Simulation summary

With r2SCAN, we obtain for Ag2 La2 Mg15 in R-3m a hyperbolic window width of 0.00 eV and an average interband ε₂ between 800 and 2500 nm of 51.
Calculations on Ta2CoIrGe2 in Pm with r2SCAN yield an electron m* (∥ a) of 1.1 m0, an electron effective mass along b of 1.6 m0 and an effective electron mass along c* of 11 m0.
Calculations on Ga3 Mg10 Zn3 in P-62m with r2SCAN yield a C_abs/V of a small sphere in water (400–700 nm) of 7.2 μm²/μm³ and a C_abs/V of a small sphere in water (700–1350 nm) of 1.9 μm²/μm³.
Calculations on Zr6Ru5Al7 in P63/mcm with r2SCAN yield a density of states at the Fermi energy of 0.62 per eV per atom.
With r2SCAN, we obtain for Au1 Ge1 Pr1 in P6_3mc a volume of 23.2 Å3/atom.
Calculations on As1 P1 Zr1 in P4/nmm with r2SCAN yield a density of states at the Fermi energy of 0.35 per eV per atom.
With r2SCAN, we obtain for Fe3 Rh1 in P4/mmm a C_abs/V of a small sphere in water (400–700 nm) of 11 μm²/μm³ and a C_abs/V of a small sphere in water (700–1350 nm) of 5.1 μm²/μm³.
With r2SCAN, we obtain for TaIrCu in Imm2 a shear modulus of 96.5 GPa, a Young modulus of 257 GPa, a Poisson's ratio of 0.33, a ρ_calc of 16.6 g/cm^3, a bulk modulus B of 254 GPa and a universal anisotropy of 1.3.